| crystal | system | method | remark | result |
|---|---|---|---|---|
| gas-phase oxidative addition Rh(hfac)(CO) + N2H4 → Rh(hfac)(NH2)2(CO) | hfac: hexafluoroacetylacetonate | ωB97M-V//ωB97X-D3(BJ) | spin-contaminated | Eckart tunneling factor at the highest transition state (100 °C) 1.9; Eckart tunneling factor at the highest transition state (200 °C) 1.5; Eckart tunneling factor at the highest transition state (300 °C) 1.3; Eckart tunneling factor at the highest transition state (400 °C) 1.2 |
| amorphous indium zinc oxide with an atomic In:Zn ratio of 2:1 | O atom (bonded to 4 In; 3.17 Å from the defect) at an O vacancy (charge 0; the missing O was bonded to 3 In; nearest metals In at 1.6 Å, In at 2.0 Å, In at 2.1 Å, Zn at 3.6 Å and Zn at 3.6 Å) | r²SCAN | such values missed their lab check; a learned potential made the glass; the sign means little, as η is near 1 | quadrupole coupling C_Q of ¹⁷O -1.86 MHz; field-gradient asymmetry η 0.98 |